[rev-vdW-DF2] HfZrZn₄ in F4̄3m, Ga_{Zn} defect, substitution level 1/16 (remark: doubtful: it includes the strain energy of another functional's geometry): substitution energy = -0.47 eV
[HISS] (100)-oriented Cd₃Zn₂S₅ surface in C2, d_slab = 4.5 Å: calculated band gap = 3.50 eV
[r2SCAN meta-GGA] ZrNb₂WN₄ in P3m1: lattice constant a = 2.978 Å, lattice constant c = 11.27 Å
[r2SCAN+SOC] (112̄0)-oriented BaPtZn surface in P6₃/mmc, d_slab = 4.4 Å (remark: doubtful: it includes the strain energy of another functional's geometry): surface energy = 0.65 J/m²
[DFT (PBEsol)] Ru₄CoNi₂ in Fmm2: volume = 12.1 Å³ per atom
[HSE06 hybrid DFT] (100)-oriented WRh₃ surface in I4/mmm, d_slab = 7.6 Å: density of states within about 0.2 eV of the Fermi level = 0.577 states/eV per atom
[HSE06 hybrid DFT] SrNbIr₂Al in I4̄m2: density of states within about 0.4 eV of the Fermi level = 0.646 states/eV per atom
[DD-r2SCANH] scheelite-type BaMoO4 in I41/a, Sn substituting for Mo, 1 in 8: net spin moment of the cell = 2 μB, largest spin moment on one atom = 0.475 μB
[EAM (force field)] CoPt4Ni in P4/mmm: shear modulus (Hill average) = 68.31 GPa, Young's modulus (Hill average) = 187.4 GPa, elastic constant C11 = 360.6 GPa, elastic constant C12 = 185.4 GPa, elastic constant C13 = 214.3 GPa, elastic constant C33 = 266.2 GPa
[r2SCAN meta-GGA] HfNb₇C₆Si₂ in P3m1, W_{Nb} defect (site 5 of 7), 14.3% W-doped: lattice constant a = 3.188 Å, lattice constant c = 22.91 Å, mean distance from the doped site to its 3 nearest neighbours = 2.133 Å, change in volume per atom = -1.102 %
[r2SCANh] RbLiZnSe₂ in I4̄m2, V_{Zn}× defect, supercell of 25 atoms (remark: doubtful: the moment doesn't fit the electron count, so bands are partly filled on this k-mesh): calculated widest gap near the Fermi level = 3.223 eV, calculated gap between filled and empty levels = 0.000 eV, net spin moment of the cell = 0.752 μB, largest spin moment on one atom = 0.081 μB
[DFT-LDA] Ca2Y3S6 in C2/m, N substituting for S (site 2 of 2), 1 in 18 (remark: doubtful: it includes the strain energy of another functional's geometry): substitution energy = 1.39 eV
[MVS] Ba₂SrInO in P4/mmm, V_{Ba}× defect, supercell of 40 atoms: density of states within about 0.4 eV of the Fermi level = 0.572 states/eV per atom
[r2SCAN+rVV10] BaFeS₂O₈ in P3̄, V_{O}× defect (4-fold site), supercell of 36 atoms: net spin moment of the cell = 12 μB, largest spin moment on one atom = 3.547 μB
[r2SCAN meta-GGA] (112̄0)-oriented thallium arsenic selenide surface in R3m, d_slab = 4.9 Å: ionization energy = 4.63 eV
[HSE06 hybrid DFT] (010)-oriented vanadium dioxide surface in Cmcm, d_slab = 10.4 Å: electron affinity = 3.20 eV